Relaxed structures from a DFT study of N2 adsorbed on hydroxylated wurtzite ZnO(0001), with 5.6 bridging OH per nm²

They can include metastable forms and reference structures, such as a clean host or a free molecule. Learned potentials proposed many of the starting structures, and made any amorphous part.

A slab (H12N2O54Zn48), relaxed in r2SCAN+rVV10 with the first 54 atoms held:
116
Lattice="11.174 0 0 -5.587 9.677 0 0 0 29" pbc="T T F"
H 0.863 1.576 5
H 6.45 1.576 5
H 0.863 4.802 5
H 6.45 4.801 5
H 0.863 8.027 5
H 6.45 8.027 5
O 0.86 1.577 5.964
O 6.447 1.577 5.964
O 3.672 3.197 5.997
O 9.259 3.197 5.997
O 0.86 4.803 5.964
O 6.447 4.803 5.964
O -1.915 6.423 5.997
O 3.672 6.423 5.997
O 0.86 8.028 5.964
O 6.447 8.029 5.964
O -1.915 9.648 5.997
O 3.672 9.649 5.997
Zn 4.475 1.585 6.592
Zn 10.062 1.585 6.592
Zn 1.898 3.19 6.626
Zn 7.486 3.19 6.626
Zn -1.112 4.81 6.592
Zn 4.475 4.81 6.592
Zn -3.688 6.416 6.626
Zn 1.899 6.416 6.626
Zn -1.112 8.036 6.592
Zn 4.475 8.036 6.592
Zn -3.688 9.642 6.626
Zn 1.898 9.642 6.626
O 4.606 1.587 8.586
O 10.193 1.587 8.586
O 1.752 3.179 8.559
O 7.339 3.179 8.559
O -0.981 4.812 8.586
O 4.606 4.812 8.586
O 1.752 6.405 8.559
O 7.339 6.405 8.559
O -0.981 8.038 8.586
O 4.606 8.038 8.586
O -3.836 9.63 8.559
O 1.752 9.63 8.559
Zn 3.638 3.2 9.166
Zn 9.225 3.2 9.166
Zn -1.949 6.425 9.166
Zn 3.638 6.425 9.166
Zn -1.949 9.651 9.166
Zn 3.638 9.651 9.166
Zn 0.864 1.565 9.272
Zn 6.451 1.565 9.272
Zn 0.864 4.791 9.272
Zn 6.451 4.79 9.272
Zn 0.864 8.016 9.272
Zn 6.451 8.016 9.272
O 3.581 3.193 11.128
O 9.169 3.193 11.127
O -2.006 6.42 11.127
O 3.581 6.419 11.126
O -2.005 9.645 11.127
O 3.581 9.646 11.127
O 0.888 1.575 11.23
O 6.473 1.575 11.23
O 0.887 4.802 11.23
O 6.474 4.8 11.23
O 0.887 8.027 11.23
O 6.473 8.024 11.229
Zn 4.556 1.581 11.679
Zn 10.145 1.581 11.676
Zn -1.03 4.807 11.675
Zn 4.557 4.807 11.674
Zn -1.031 8.033 11.677
Zn 4.556 8.032 11.675
Zn 1.779 3.189 11.958
Zn 7.368 3.187 11.957
Zn 1.78 6.414 11.958
Zn 7.367 6.413 11.957
Zn -3.807 9.638 11.956
Zn 1.78 9.64 11.957
O 4.532 1.581 13.607
O 10.124 1.581 13.602
O -1.054 4.808 13.6
O 4.533 4.809 13.6
O -1.055 8.034 13.603
O 4.533 8.033 13.6
O 1.795 3.193 13.967
O 7.386 3.188 13.964
O 1.796 6.418 13.967
O 7.383 6.413 13.966
O -3.792 9.636 13.961
O 1.798 9.642 13.966
Zn 3.714 3.197 14.3
Zn 9.303 3.194 14.306
Zn -1.874 6.419 14.306
Zn 3.713 6.421 14.307
Zn -1.877 9.645 14.309
Zn 3.715 9.646 14.307
Zn 0.679 1.574 14.564
Zn 6.264 1.578 14.566
Zn 0.673 4.806 14.566
Zn 6.263 4.802 14.565
Zn 0.674 8.031 14.566
Zn 6.261 8.028 14.564
O -0.314 3.199 15.701
O 5.28 3.203 15.696
O -0.313 6.42 15.698
O 5.273 6.423 15.697
O -0.31 9.646 15.699
O 5.275 9.646 15.7
H -0.464 3.213 16.65
H 5.166 3.228 16.65
H -0.444 6.42 16.649
H 5.141 6.434 16.649
H 5.133 9.644 16.65
H -0.431 9.639 16.652
N 2.48 1.723 16.86
N 2.487 2.196 17.846

A slab (H12N2O54Zn48), relaxed in r2SCAN+rVV10 with the first 54 atoms held:
116
Lattice="11.174 0 0 -5.587 9.677 0 0 0 29" pbc="T T F"
H 0.863 1.576 5
H 6.45 1.576 5
H 0.863 4.802 5
H 6.45 4.801 5
H 0.863 8.027 5
H 6.45 8.027 5
O 0.86 1.577 5.964
O 6.447 1.577 5.964
O 3.672 3.197 5.997
O 9.259 3.197 5.997
O 0.86 4.803 5.964
O 6.447 4.803 5.964
O -1.915 6.423 5.997
O 3.672 6.423 5.997
O 0.86 8.028 5.964
O 6.447 8.029 5.964
O -1.915 9.648 5.997
O 3.672 9.649 5.997
Zn 4.475 1.585 6.592
Zn 10.062 1.585 6.592
Zn 1.898 3.19 6.626
Zn 7.486 3.19 6.626
Zn -1.112 4.81 6.592
Zn 4.475 4.81 6.592
Zn -3.688 6.416 6.626
Zn 1.899 6.416 6.626
Zn -1.112 8.036 6.592
Zn 4.475 8.036 6.592
Zn -3.688 9.642 6.626
Zn 1.898 9.642 6.626
O 4.606 1.587 8.586
O 10.193 1.587 8.586
O 1.752 3.179 8.559
O 7.339 3.179 8.559
O -0.981 4.812 8.586
O 4.606 4.812 8.586
O 1.752 6.405 8.559
O 7.339 6.405 8.559
O -0.981 8.038 8.586
O 4.606 8.038 8.586
O -3.836 9.63 8.559
O 1.752 9.63 8.559
Zn 3.638 3.2 9.166
Zn 9.225 3.2 9.166
Zn -1.949 6.425 9.166
Zn 3.638 6.425 9.166
Zn -1.949 9.651 9.166
Zn 3.638 9.651 9.166
Zn 0.864 1.565 9.272
Zn 6.451 1.565 9.272
Zn 0.864 4.791 9.272
Zn 6.451 4.79 9.272
Zn 0.864 8.016 9.272
Zn 6.451 8.016 9.272
O 3.582 3.192 11.127
O 9.169 3.192 11.127
O -2.005 6.419 11.127
O 3.582 6.418 11.127
O -2.005 9.645 11.127
O 3.583 9.645 11.127
O 0.888 1.575 11.229
O 6.474 1.575 11.231
O 0.887 4.802 11.229
O 6.475 4.799 11.23
O 0.888 8.027 11.23
O 6.474 8.024 11.229
Zn 4.557 1.58 11.679
Zn 10.145 1.58 11.676
Zn -1.03 4.806 11.675
Zn 4.557 4.806 11.675
Zn -1.03 8.031 11.675
Zn 4.557 8.031 11.675
Zn 1.78 3.189 11.956
Zn 7.368 3.187 11.958
Zn 1.781 6.414 11.958
Zn 7.368 6.413 11.957
Zn -3.807 9.638 11.956
Zn 1.781 9.64 11.957
O 4.534 1.579 13.607
O 10.126 1.579 13.603
O -1.053 4.805 13.601
O 4.534 4.805 13.602
O -1.053 8.03 13.601
O 4.534 8.03 13.601
O 1.796 3.194 13.962
O 7.387 3.187 13.966
O 1.798 6.418 13.966
O 7.385 6.412 13.966
O -3.791 9.636 13.962
O 1.801 9.643 13.966
Zn 3.712 3.194 14.305
Zn 9.305 3.191 14.307
Zn -1.872 6.417 14.307
Zn 3.715 6.418 14.307
Zn -1.874 9.641 14.304
Zn 3.718 9.644 14.307
Zn 0.682 1.577 14.564
Zn 6.265 1.577 14.566
Zn 0.676 4.804 14.564
Zn 6.263 4.801 14.566
Zn 0.676 8.03 14.566
Zn 6.263 8.027 14.564
O -0.309 3.195 15.701
O 5.278 3.196 15.699
O -0.312 6.417 15.698
O 5.276 6.419 15.698
O -0.308 9.64 15.698
O 5.279 9.642 15.701
H -0.443 6.414 16.649
H 5.144 6.427 16.649
H -0.455 3.205 16.651
H 5.163 3.216 16.652
H -0.423 9.624 16.652
H 5.133 9.638 16.651
N 2.528 1.57 16.83
N 2.582 1.532 17.922

A slab (H12N2O54Zn48), relaxed in r2SCAN+rVV10 with the first 54 atoms held:
116
Lattice="11.174 0 0 -5.587 9.677 0 0 0 29" pbc="T T F"
H 0.863 1.576 5
H 6.45 1.576 5
H 0.863 4.802 5
H 6.45 4.801 5
H 0.863 8.027 5
H 6.45 8.027 5
O 0.86 1.577 5.964
O 6.447 1.577 5.964
O 3.672 3.197 5.997
O 9.259 3.197 5.997
O 0.86 4.803 5.964
O 6.447 4.803 5.964
O -1.915 6.423 5.997
O 3.672 6.423 5.997
O 0.86 8.028 5.964
O 6.447 8.029 5.964
O -1.915 9.648 5.997
O 3.672 9.649 5.997
Zn 4.475 1.585 6.592
Zn 10.062 1.585 6.592
Zn 1.898 3.19 6.626
Zn 7.486 3.19 6.626
Zn -1.112 4.81 6.592
Zn 4.475 4.81 6.592
Zn -3.688 6.416 6.626
Zn 1.899 6.416 6.626
Zn -1.112 8.036 6.592
Zn 4.475 8.036 6.592
Zn -3.688 9.642 6.626
Zn 1.898 9.642 6.626
O 4.606 1.587 8.586
O 10.193 1.587 8.586
O 1.752 3.179 8.559
O 7.339 3.179 8.559
O -0.981 4.812 8.586
O 4.606 4.812 8.586
O 1.752 6.405 8.559
O 7.339 6.405 8.559
O -0.981 8.038 8.586
O 4.606 8.038 8.586
O -3.836 9.63 8.559
O 1.752 9.63 8.559
Zn 3.638 3.2 9.166
Zn 9.225 3.2 9.166
Zn -1.949 6.425 9.166
Zn 3.638 6.425 9.166
Zn -1.949 9.651 9.166
Zn 3.638 9.651 9.166
Zn 0.864 1.565 9.272
Zn 6.451 1.565 9.272
Zn 0.864 4.791 9.272
Zn 6.451 4.79 9.272
Zn 0.864 8.016 9.272
Zn 6.451 8.016 9.272
O 3.582 3.193 11.127
O 9.169 3.193 11.127
O -2.006 6.419 11.127
O 3.581 6.419 11.127
O -2.005 9.645 11.127
O 3.582 9.645 11.127
O 0.888 1.575 11.229
O 6.473 1.575 11.231
O 0.887 4.803 11.229
O 6.474 4.8 11.23
O 0.887 8.027 11.23
O 6.474 8.024 11.229
Zn 4.556 1.581 11.679
Zn 10.145 1.581 11.676
Zn -1.03 4.806 11.675
Zn 4.557 4.806 11.675
Zn -1.03 8.032 11.675
Zn 4.556 8.032 11.675
Zn 1.78 3.189 11.956
Zn 7.368 3.187 11.958
Zn 1.78 6.414 11.958
Zn 7.367 6.413 11.958
Zn -3.807 9.638 11.956
Zn 1.781 9.64 11.957
O 4.533 1.58 13.607
O 10.125 1.58 13.603
O -1.054 4.806 13.601
O 4.533 4.806 13.602
O -1.054 8.031 13.602
O 4.533 8.031 13.601
O 1.795 3.194 13.962
O 7.387 3.188 13.966
O 1.797 6.418 13.967
O 7.384 6.412 13.966
O -3.792 9.636 13.962
O 1.799 9.643 13.966
Zn 3.712 3.195 14.304
Zn 9.304 3.192 14.307
Zn -1.873 6.418 14.307
Zn 3.714 6.419 14.307
Zn -1.875 9.643 14.306
Zn 3.717 9.645 14.307
Zn 0.681 1.577 14.563
Zn 6.264 1.578 14.566
Zn 0.675 4.805 14.564
Zn 6.263 4.801 14.566
Zn 0.675 8.031 14.566
Zn 6.262 8.027 14.564
O -0.31 3.196 15.701
O 5.279 3.198 15.698
O -0.313 6.418 15.698
O 5.275 6.421 15.698
O -0.309 9.642 15.699
O 5.277 9.644 15.701
H -0.445 6.416 16.649
H 5.143 6.43 16.649
H -0.457 3.208 16.651
H 5.164 3.219 16.652
H -0.424 9.627 16.652
H 5.131 9.64 16.651
N 2.516 1.594 16.827
N 2.534 1.648 17.919
